clean p(2×2)-reconstructed Ge(100) surface with asymmetric (buckled) dimers after uptake of 6.3 HCl/nm², removal of one surface atom as GeH2Cl(g), 1.28 nm² cell
functional: HSE06//r2SCAN+rVV10
remark: not checked against measurements; a rebuilt layer, which a real surface needn't reach; an upper bound
removal energy at the easiest site found, with any ligands taken from the surface: 2.48 eV

monolayer H-terminated Si(111) (one H per top Si atom) after adsorbing 1.7 HCl molecules per nm², removal of one surface atom as SiHCl2(g), 1.15 nm² cell
functional: rev-vdW-DF2//r2SCAN+rVV10
remark: not checked against measurements; a rebuilt layer, which a real surface needn't reach; an upper bound
removal energy at the easiest site found, with any ligands taken from the surface: 3.02 eV

initially bare Pd(111), after adsorbing 11.4 Cl per nm², removal of one surface atom as PdCl2(g), 0.79 nm² cell
functional: r2SCAN+rVV10
remark: not checked against measurements; a rebuilt layer, which a real surface needn't reach; an upper bound; its electronic state is in doubt; r2SCAN+rVV10's magnetism here may be an artefact
removal energy at the easiest site found, with any ligands taken from the surface: 2.92 eV

initially bare hexagonal La2O3(0001), after adsorbing 11.6 HF per nm², removal of one surface atom as H2O(g), 1.20 nm² cell
functional: RPBE//r2SCAN+rVV10
remark: not checked against measurements; a rebuilt layer, which a real surface needn't reach; an upper bound
removal energy at the easiest site found, with any ligands taken from the surface: 0.50 eV

Si₀.₅Ge₀.₅(100)-(2×1), one H per dimer atom, with 2.4 HCl nm⁻² adsorbed, removal of one surface atom as GeH2(g), 1.23 nm² cell
functional: RPBE//r2SCAN+rVV10
remark: not checked against measurements; a rebuilt layer, which a real surface needn't reach; an upper bound; one random arrangement of the alloy
removal energy at the easiest site found, with any ligands taken from the surface: 2.05 eV

initially bare cubic TaN(100) after substitution of 7.8 N per nm², each by 2 O, removal of one surface atom as NO(g), 0.77 nm² cell
functional: rev-vdW-DF2//r2SCAN+rVV10
remark: not checked against measurements; a rebuilt layer, which a real surface needn't reach; an upper bound; r2SCAN+rVV10's magnetism here may be an artefact; the slab may be too thin; the starting surface has a lower form
removal energy at the easiest site found, with any ligands taken from the surface: 8.90 eV

fluorinated monoclinic HfO₂(001) surface bearing 7.6 bridging F/nm², after 1.9 O/nm² were each substituted by 2 F, removal of one surface atom as HfF4(g), 1.05 nm² cell
functional: r2SCAN+rVV10
remark: not checked against measurements; a rebuilt layer, which a real surface needn't reach; an upper bound; the starting surface has a lower form
removal energy at the easiest site found, with any ligands taken from the surface: 5.33 eV

α-quartz SiO2(10-10) with 7.6 vicinal silanols per nm², after adsorbing 4.6 HF per nm², removal of one surface atom as H2O(g), 1.31 nm² cell
functional: HSE06//r2SCAN+rVV10
remark: not checked against measurements; an upper bound
removal energy at the easiest site found, with any ligands taken from the surface: 0.50 eV

a-Si₂N₂O with NH₂, OH and NH at 1.7, 3.4 and 3.4 per nm² respectively, after adsorption of 6.8 HCl per nm², removal of one surface atom as NH3(g), 1.18 nm² cell
functional: HSE06//r2SCAN+rVV10
remark: not checked against measurements; a rebuilt layer, which a real surface needn't reach; an upper bound; one patch of a glass that a learned potential made; the starting surface has a lower form
removal energy at the easiest site found, with any ligands taken from the surface: 1.47 eV

H adsorbed on clean GaN(101̄0), coverage 18.3 nm⁻², removal of one surface atom as NH3(g), 0.99 nm² cell
functional: rev-vdW-DF2//r2SCAN+rVV10
remark: not checked against measurements; a rebuilt layer, which a real surface needn't reach; an upper bound
removal energy at the easiest site found, with any ligands taken from the surface: 2.02 eV

initially bare CoSi2(111), ending in a Si-Co-Si trilayer, after adsorbing 24.6 O per nm², removal of one surface atom as Co(g), 1.10 nm² cell
functional: RPBE//r2SCAN+rVV10
remark: not checked against measurements; a rebuilt layer, which a real surface needn't reach; an upper bound; the slab may be too thin
removal energy at the easiest site found, with any ligands taken from the surface: 4.61 eV

monolayer MoS2, after replacing 8.6 S per nm² by F, removal of one surface atom as MoF6(g), 1.40 nm² cell
functional: r2SCAN+rVV10
remark: not checked against measurements; a rebuilt layer, which a real surface needn't reach; an upper bound
removal energy at the easiest site found, with any ligands taken from the surface: 10.84 eV

initially clean rutile GeO₂(110) with 3.7 adsorbed HCl molecules per nm², removal of one surface atom as GeCl4(g), 1.07 nm² cell
functional: HSE06//r2SCAN+rVV10
remark: not checked against measurements; an upper bound; sensitive to the slab's thickness
removal energy at the easiest site found, with any ligands taken from the surface: 3.59 eV

β-Si3N4(0001) with 6.0 OH and 6.0 NH per nm², after adsorbing 5.3 HCl per nm², removal of one surface atom as NH3(g), 1.50 nm² cell
functional: r2SCAN+rVV10
remark: not checked against measurements; a rebuilt layer, which a real surface needn't reach; an upper bound; the starting surface has a lower form
removal energy at the easiest site found, with any ligands taken from the surface: 2.00 eV

H adsorbed on clean NbN(100), coverage 10.3 nm⁻², removal of one surface atom as NbH(g), 0.78 nm² cell
functional: r2SCAN+rVV10
remark: not checked against measurements; a rebuilt layer, which a real surface needn't reach; an upper bound
removal energy at the easiest site found, with any ligands taken from the surface: 7.91 eV

F/Rh(100) with 7.0 F atoms nm⁻² adsorbed on the originally clean surface, removal of one surface atom as RhF3(g), 1.15 nm² cell
functional: r2SCAN+rVV10
remark: not checked against measurements; an upper bound
removal energy at the easiest site found, with any ligands taken from the surface: 6.23 eV